Computed values

* Y6Cu2ZnAg3 in I4mm: r2SCAN (remark: doubtful: the k-mesh, or the interpolation on it, may be too coarse) energy of mixing from Y3CuZn2 and Y3CuAg2 in the P4/mmm structure 3.485 meV/atom